- W<sub>2</sub>SeTe<sub>3</sub> (space group P3m1, No. 156): rVV10 ρ<sub>calc</sub> 9.104 g/cm^3, ⟨d<sub>NN</sub>⟩ 2.708 Å, cell parameter a 3.533 Å, c lattice constant 27.99 Å, mean distance between the tungsten site and the 6 closest atoms 2.721 Å